First-principles data

With r²SCAN+rVV10, we obtain for BCl₃ on clean Nb(110) (adsorbed as the whole molecule, 0.81 per square nanometre) (remark: at best metastable, as a reacted form is lower in r2SCAN+rVV10) a shortest bond from adsorbate B to surface Nb of 2.47 angstrom, a shortest bond from adsorbate Cl to surface Nb of 2.56 angstrom and a maximum adsorption-induced B–Cl bond length change of 0.162 angstrom.